DFT results

Formula	Symmetry	Case	Method	Result
monoclinic RbCrVO3F3	P2_1/m, No. 11	double counting: following, kelvin: 600	r2SCAN+DMFT at 600 K, paramagnetic	DMFT spectral gap in the paramagnetic state 2.4 eV; largest dynamically screened local magnetic moment along a single axis in the paramagnetic phase (DMFT) 2.90 μ_B; maximum root-mean-square z component of the instantaneous local moment in DMFT 3.00 μ_B
cubic perovskite BaNbO3	Pm-3m	double counting: following, kelvin: 600	r2SCAN+DMFT at 600 K, paramagnetic	DMFT spectral gap in the paramagnetic state 0.0 eV; m*/m_band (DMFT) 1.26